DFT results

dissociation of adsorbed NH3 into adsorbed NH2 and H on PF3-precovered Mo(110) (3.6 PF3 per nm²), periodic surface cell of 1.12 square nanometres by optB88-vdW//rev-vdW-DF2 (remark: the same calculation in rev-vdW-DF2 missed its lab check on clean surfaces' barriers; any barrier to entering the layer is left out) → apparent activation barrier, referenced to the gas-phase reactant -0.55 eV
reaction SiH3N(CH3)2* → N(CH3)2* + SiH3* on Si-terminated C54-TiSi2(111) precovered with 3.9 (Cp) per nm², periodic surface cell of 1.82 square nanometres by r²SCAN+rVV10//rev-vdW-DF2 (remark: the same calculation in rev-vdW-DF2 missed its lab check on clean surfaces' barriers; the layer has a lower arrangement that the search missed; the surface itself rearranges; the layer rearranges into a higher form than its reference, and a lower one may exist; getting through the layer probably has a higher barrier) → apparent activation barrier, referenced to the gas-phase reactant 0.69 eV
the reaction SiH2I2* → SiH2I* + I* on Si-terminated tetragonal MoSi2(112) precovered with 19.4 Mo per nm², 1.24 nm² cell by rev-vdW-DF2 (remark: this method missed its lab check on clean surfaces' barriers; the path may rise further; only an estimate, as no saddle converged; a reactant or product has no intact minimum; further bonds break past the saddle) → apparent activation barrier, referenced to the gas-phase reactant -1.52 eV
the reaction SiH3CH3* → SiH2CH3* + H* on Si-terminated PtSi(011) (axes b < a < c) precovered with 7.6 F per nm², 1.58 nm² cell by optB88-vdW//rev-vdW-DF2 (remark: the same calculation in rev-vdW-DF2 missed its lab check on clean surfaces' barriers; the layer has a lower arrangement that the search missed; the saddle has no imaginary mode on a rigid slab; the surface itself rearranges; counts from the reactant's rearranged layer; the top may be too high, as its layer is in a higher form than the reactant's; may include a further rebuilding of the surface; any barrier to entering the layer is left out) → apparent activation barrier, referenced to the gas-phase reactant 0.18 eV
the reaction AlI3* → AlI2* + I* on Al/Ni-terminated NiAl(110) precovered with 3.7 (Cp) per nm², 1.64 nm² cell by r²SCAN+rVV10//rev-vdW-DF2 (remark: the same calculation in rev-vdW-DF2 missed its lab check on clean surfaces' barriers; the barrier may be too high, as the path starts above the reactants' lowest state; the saddle has no imaginary mode on a rigid slab; any barrier to entering the layer is left out) → apparent activation barrier, referenced to the gas-phase reactant 0.10 eV
conversion of adsorbed HCHO to adsorbed HCO plus adsorbed hydrogen on Ru(0001) covered beforehand by 1.3 hfac per nm², 1.59 nm² cell, hfac: hexafluoroacetylacetonate by r²SCAN+rVV10//rev-vdW-DF2 (remark: the same calculation in rev-vdW-DF2 missed its lab check on clean surfaces' barriers; any barrier to entering the layer is left out) → apparent activation barrier, referenced to the gas-phase reactant -1.56 eV
the reaction SiH2Cl2* → SiH2Cl* + Cl* on Si-terminated IrSi(011) (axes b < a < c) precovered with 5.1 F per nm², 1.57 nm² cell by r²SCAN+rVV10//rev-vdW-DF2 (remark: the same calculation in rev-vdW-DF2 missed its lab check on clean surfaces' barriers; any barrier to entering the layer is left out; only an estimate, as no saddle converged) → apparent activation barrier, referenced to the gas-phase reactant 0.02 eV
the reaction Rh(EtCp)(cod)* → Rh(cod)* + (EtCp)* on Rh(111) precovered with 7.6 O per nm², 1.57 nm² cell, cod: 1,5-cyclooctadiene by r²SCAN+rVV10//rev-vdW-DF2 (remark: the same calculation in rev-vdW-DF2 missed its lab check on clean surfaces' barriers; the layer has a lower arrangement that the search missed; the layer rearranges into a higher form than its reference, and a lower one may exist; the search may have missed a lower arrangement of the layer; any barrier to entering the layer is left out; the saddle is mainly another motion than the bond's breaking; the slab's lower magnetic state isn't used) → apparent activation barrier, referenced to the gas-phase reactant -0.60 eV